Calculated properties

1. elementary step C₂H₄* → 2CH₂* on RuAl(110) (Al/Ru-terminated): optB88-vdW//rev-vdW-DF2 (remark: the same calculation in rev-vdW-DF2 missed its lab check) forward barrier Ea,fwd, referenced to the adsorbed reactant 1.29 eV, transition-state energy relative to the gas-phase reactant 0.03 eV
2. reaction Rh(EtCp)(chd)* → Rh(cyclo[CH2CHCHCHCHCH])(EtCp)* + H* on Rh(111) precovered with 7.6 O per nm², 1.57 nm² cell, chd: 1,3-cyclohexadiene: rev-vdW-DF2 (remark: this method missed its lab check on clean surfaces' barriers; the layer rearranges into a lower form than its reference; includes a transfer of charge that depends on the cell, and is probably overstated; the layer has a lower arrangement that the search missed; counts from the reactant's rearranged layer; the top may be too high, as its layer is in a higher form than the reactant's; the search may have missed a lower arrangement of the layer) forward barrier Ea,fwd, referenced to the adsorbed reactant 0.29 eV
3. bond scission step RhCl₂* → RhCl* + Cl* on the Al/Rh-terminated (110) facet of RhAl at an initial coverage of 4.9 I* per nm², simulation cell of 1.01 nm² in the surface plane: r²SCAN+rVV10//rev-vdW-DF2 (remark: the same calculation in rev-vdW-DF2 missed its lab check on clean surfaces' barriers; the saddle has no imaginary mode on a rigid slab) forward barrier Ea,fwd, referenced to the adsorbed reactant 0.28 eV, reverse reaction barrier with respect to separately adsorbed products 0.77 eV, coverage-induced shift of the transition-state energy from its clean-surface value, both relative to the gas phase 1.04 eV
4. splitting of surface-bound CH₃CH₂CH₂ into surface-bound CH₃CH₂CH and one hydrogen adatom on the molybdenum/silicon-terminated (110) face of tetragonal MoSi₂: optB88-vdW//rev-vdW-DF2 (remark: the same calculation in rev-vdW-DF2 missed its lab check) forward barrier Ea,fwd, referenced to the adsorbed reactant 0.69 eV
5. reaction Sc(MeCp)3* → Sc(cyclo[C(CH2)CHCHCHCH])(MeCp)2* + H* on Al/Sc-terminated Al3Sc(111) precovered with 3.4 C2H5 per nm², simulation cell of 2.03 nm² in the surface plane: optB88-vdW//rev-vdW-DF2 (remark: the same calculation in rev-vdW-DF2 missed its lab check on clean surfaces' barriers; the surface itself rearranges; the layer rearranges into a higher form than its reference, and a lower one may exist) forward barrier Ea,fwd, referenced to the adsorbed reactant 1.05 eV, coverage-induced shift of the transition-state energy from its clean-surface value, both relative to the gas phase 0.46 eV
6. the reaction Mo((CH3)3CN)2Cl2* → Mo((CH3)3CN)2Cl* + Cl* on Mo(110) precovered with 11.4 H per nm², 1.75 nm² cell: RPBE//rev-vdW-DF2 (remark: the barrier may be too high, as the path starts above the reactants' lowest state) forward barrier Ea,fwd, referenced to the adsorbed reactant 0.60 eV, transition-state energy relative to the gas-phase reactant -0.28 eV
7. Si₃H₈(ads) → SiH₃SiH₂(ads) + SiH₃(ads) on the Si-terminated (110) surface of Mo₃Si at a PF₃ precoverage of 3.7 nm⁻², simulation cell of 1.35 nm² in the surface plane: r²SCAN+rVV10//rev-vdW-DF2 (remark: the same calculation in rev-vdW-DF2 missed its lab check on clean surfaces' barriers; the layer rearranges into a higher form than its reference, and a lower one may exist) forward barrier Ea,fwd, referenced to the adsorbed reactant 1.01 eV, reverse reaction barrier with respect to separately adsorbed products 1.74 eV, transition-state energy relative to the gas-phase reactant -0.56 eV, coverage-induced shift of the transition-state energy from its clean-surface value, both relative to the gas phase 1.23 eV
8. SiCl₃OCH(CH₃)₂* dissociating to CH₃CH(CH₃)O* + SiCl₃* on Si/Ti-terminated C54 TiSi₂(131) in the a < b < c axis convention: RPBE//rev-vdW-DF2 (remark: the path may rise further; a lower path, on which other bonds change too, may exist; only an estimate, as no saddle converged; further bonds break past the saddle; the reactant is unbound in this method, so this means little) forward barrier Ea,fwd, referenced to the adsorbed reactant 0.92 eV
9. the reaction N(CH3)2* → CH3NCH2* + H* on Al-terminated Al3Ta(110) precovered with 8.6 O per nm², 1.4 nm² cell: RPBE//rev-vdW-DF2 (remark: the surface itself rearranges; the layer rearranges into a lower form than its reference; the layer has a lower arrangement that the search missed; counts from the reactant's rearranged layer; the search may have missed a lower arrangement of the layer) forward barrier Ea,fwd, referenced to the adsorbed reactant 1.66 eV
10. the reaction cyclo[C(CH)CCCHCH]* → CHCCHCHCC* on Al-terminated D023-ZrAl3(110): rev-vdW-DF2 (remark: this method missed its lab check) forward barrier Ea,fwd, referenced to the adsorbed reactant 1.62 eV
11. reaction PH* → H* + P* on Al/Cu-terminated η2-CuAl(001) (axes b < c < a): optB88-vdW//rev-vdW-DF2 (remark: the same calculation in rev-vdW-DF2 missed its lab check) forward barrier Ea,fwd, referenced to the adsorbed reactant 0.51 eV
12. the reaction AlH(CH3)Cl* → Al(CH3)Cl* + H* on Al-terminated Ni2Al3(10-11): r²SCAN+rVV10//rev-vdW-DF2 (remark: the same calculation in rev-vdW-DF2 missed its lab check) forward barrier Ea,fwd, referenced to the adsorbed reactant 0.53 eV, transition-state energy relative to the gas-phase reactant -1.92 eV
13. Co(CO)₄* → Co(CO)₃* + CO* step on a mixed Co/Si-terminated CoSi(100) slab carrying 12.8 co-adsorbed H per nm², simulation cell of 1.17 nm² in the surface plane: rev-vdW-DF2 (remark: this method missed its lab check on clean surfaces' barriers; the layer rearranges into a higher form than its reference, and a lower one may exist; it may split as it lands; further bonds break past the saddle) forward barrier Ea,fwd, referenced to the adsorbed reactant 0.32 eV
14. SiH₂CH₃–H bond-breaking step SiH₃CH₃* → SiH₂CH₃* + H* on Si-terminated NbSi₂(101̄2) with 7.8 CH₃ nm⁻² preadsorbed, simulation cell of 1.53 nm² in the surface plane: optB88-vdW//rev-vdW-DF2 (remark: the same calculation in rev-vdW-DF2 missed its lab check on clean surfaces' barriers; the surface itself rearranges; the barrier may be far too high, as the path may not begin at the reactant's lowest pose; the layer rearranges into a higher form than its reference, and a lower one may exist; may include a further rebuilding of the surface) forward barrier Ea,fwd, referenced to the adsorbed reactant 0.63 eV
15. reaction Hf(CH3)(Cp)* → Hf(Cp)* + CH3* on Si-terminated HfSi(210) (axes b < c < a): RPBE//rev-vdW-DF2 forward barrier Ea,fwd, referenced to the adsorbed reactant 1.39 eV
16. cleavage of hydrogen from surface-bound CH₃C(CH₃)N, with CH₃C(CH₂)N and H both staying adsorbed, on NiAl(100) terminated by aluminum: optB88-vdW//rev-vdW-DF2 (remark: the same calculation in rev-vdW-DF2 missed its lab check) forward barrier Ea,fwd, referenced to the adsorbed reactant 0.89 eV
17. CH₃C(CH₃)NCCH₃* → CH₃C(CH₂)NCCH₃* + H* step on the (101) face of Al/Cu-terminated θ-CuAl₂: r²SCAN+rVV10//rev-vdW-DF2 (remark: the same calculation in rev-vdW-DF2 missed its lab check) forward barrier Ea,fwd, referenced to the adsorbed reactant 0.82 eV
18. surface reaction SiH₃Cl* → SiH₃* + Cl* over NiSi(111) (Ni/Si termination) at an iPr-dad coverage of 0.6 per nm², 1.54 nm² cell, iPr-dad: 1,4-diisopropyl-1,4-diazabutadiene: optB88-vdW//rev-vdW-DF2 (remark: the same calculation in rev-vdW-DF2 missed its lab check on clean surfaces' barriers; an adsorbed state may be short-lived; the saddle is mainly another motion than the bond's breaking; further bonds break past the saddle) forward barrier Ea,fwd, referenced to the adsorbed reactant 0.22 eV
19. reaction SiH3N(CH3)2* → N(CH3)2* + SiH3* on Si-terminated PtSi(011) (axes b < a < c) precovered with 15.8 Si per nm², simulation cell of 1.58 nm² in the surface plane: RPBE//rev-vdW-DF2 (remark: the surface itself rearranges; the search may have missed a lower arrangement of the layer; DFT didn't follow the whole path) forward barrier Ea,fwd, referenced to the adsorbed reactant 0.31 eV, transition-state energy relative to the gas-phase reactant 0.40 eV, coverage-induced shift of the transition-state energy from its clean-surface value, both relative to the gas phase 0.18 eV
20. Mo(NH₃)(CO)₆* dissociation to Mo(CO)₆* + NH₃* on β-Mo₂N(001) (Mo/N termination): r²SCAN+rVV10//rev-vdW-DF2 (remark: the same calculation in rev-vdW-DF2 missed its lab check; only an estimate, as no saddle converged) forward barrier Ea,fwd, referenced to the adsorbed reactant 0.65 eV
21. the reaction AlH3(N(CH3)3)* → AlH3* + N(CH3)3* on Al/Ir-terminated IrAl(110) precovered with 2.9 PF3 per nm², 1.02 nm² cell: r²SCAN+rVV10//rev-vdW-DF2 (remark: the same calculation in rev-vdW-DF2 missed its lab check on clean surfaces' barriers; a bond is so stretched that an adsorbate may be little more than its pieces; it may split as it lands; only an estimate, as no saddle converged) forward barrier Ea,fwd, referenced to the adsorbed reactant 0.93 eV
22. the reaction AlH3(N(CH3)3)* → AlH3* + N(CH3)3* on Ir(111) precovered with 6.8 Cl per nm², 1.03 nm² cell: optB88-vdW//rev-vdW-DF2 (remark: the same calculation in rev-vdW-DF2 missed its lab check on clean surfaces' barriers; an adsorbed state may be short-lived; it may split as it lands; only an estimate, as no saddle converged) forward barrier Ea,fwd, referenced to the adsorbed reactant 2.03 eV
23. reaction Ni(tmeda)(C2H5)Cl* → Ni(tmeda)Cl* + C2H5* on Ni(111), tmeda: tetramethylethylenediamine: optB88-vdW//rev-vdW-DF2 (remark: the same calculation in rev-vdW-DF2 missed its lab check; the barrier may be too low, as DFT didn't follow the whole path) forward barrier Ea,fwd, referenced to the adsorbed reactant 0.16 eV
24. H₂O* → OH* + H* step on the (0001) facet of Ru precovered with 1.3 hfac per nm², 1.59 nm² cell, hfac: hexafluoroacetylacetonate: RPBE//rev-vdW-DF2 (remark: the barrier may be too high, as the path starts above the reactants' lowest state) forward barrier Ea,fwd, referenced to the adsorbed reactant 1.33 eV, reverse reaction barrier with respect to separately adsorbed products 1.33 eV
25. hydrogen transfer from adsorbed Ta(CH₃O)₄(NH₃) to the N-terminated ε-TaN(101̄1) surface to form adsorbed Ta(CH₃O)₄(NH₂): optB88-vdW//rev-vdW-DF2 (remark: the same calculation in rev-vdW-DF2 missed its lab check) forward barrier Ea,fwd, referenced to the adsorbed reactant 0.99 eV
26. CHCHCHCHCH* formation from adsorbed cyclopentadienyl on Pt(111): RPBE//rev-vdW-DF2 forward barrier Ea,fwd, referenced to the adsorbed reactant 1.54 eV
27. the reaction AlH3(N(CH3)3)* → AlH2(N(CH3)3)* + H* on Al-terminated Al3Ti(110) precovered with 6.4 I per nm², 1.4 nm² cell: RPBE//rev-vdW-DF2 (remark: an adsorbed state may be short-lived; the layer has a lower arrangement that the search missed; the reactant is unbound in this method, so this means little) forward barrier Ea,fwd, referenced to the adsorbed reactant 0.10 eV
28. Si₂H₆* dissociation to SiH₃SiH₂* + H* over Si-precovered, Si-terminated TaSi₂(101̄2) (11.8 adatoms/nm²), simulation cell of 1.53 nm² in the surface plane: r²SCAN+rVV10//rev-vdW-DF2 (remark: the same calculation in rev-vdW-DF2 missed its lab check on clean surfaces' barriers) forward barrier Ea,fwd, referenced to the adsorbed reactant 0.61 eV, reverse reaction barrier with respect to separately adsorbed products 2.07 eV, transition-state energy relative to the gas-phase reactant 0.16 eV
29. the reaction Hf(N(CH3)2)CpN* → Hf(N(CH3)2)(Cp)* + N* on Hf/N-terminated HfN(100): rev-vdW-DF2 (remark: this method missed its lab check) forward barrier Ea,fwd, referenced to the adsorbed reactant 2.65 eV
30. the reaction CH3N(C)CHCH(O)N(CH2)CH3* → CH3N(C)CHCH(O)N(CH)CH3* + H* on Co(0001): rev-vdW-DF2 (remark: this method missed its lab check) forward barrier Ea,fwd, referenced to the adsorbed reactant 0.71 eV
31. reaction SiH₃N(CH₃)₂* → SiH₂N(CH₃)₂* + H* on Ni-terminated δ-Ni₂Si(100) (axes b < a < c) precovered with 3.8 N(CH₃)₂ per nm², simulation cell of 1.05 nm² in the surface plane: r²SCAN+rVV10//rev-vdW-DF2 (remark: the same calculation in rev-vdW-DF2 missed its lab check on clean surfaces' barriers; the surface itself rearranges; the layer rearranges into a higher form than its reference, and a lower one may exist) forward barrier Ea,fwd, referenced to the adsorbed reactant 0.16 eV, transition-state energy relative to the gas-phase reactant -1.61 eV, coverage-induced shift of the transition-state energy from its clean-surface value, both relative to the gas phase 0.82 eV
32. reaction Co(iPr-amd)2* → Co(iPr-amd)* + iPr-amd* on Si-terminated CoSi2(111) precovered with 4.0 I per nm², 1.49 nm² cell, iPr-amd: N,N'-diisopropylacetamidinate: r²SCAN+rVV10//rev-vdW-DF2 (remark: the same calculation in rev-vdW-DF2 missed its lab check on clean surfaces' barriers; a lower path may have been missed; may be bound too weakly, as this method favours another spin) forward barrier Ea,fwd, referenced to the adsorbed reactant 1.05 eV